Computed values

## AgCuAl2Se4 [#121]
DFT (LDA) results
formation energy from the elements: -0.59 eV/atom